Simulation summary

| Crystal | Theory | Mean segregation energy ΔE_seg per point defect [eV] |
|---|---|---|
| W Σ9(114) GB (structure 2) + Cl_i (site 2) + Cl_W (large-volume site) | r2SCAN (our DFT code, on a learned potential's structure, mesh ang: 24) | -2.69 |
| a (10-14) grain boundary in Ru, second form, with O in hole 2 | LDA (VASP, on a learned potential's structure, relaxed ang: 3) | -2.46 |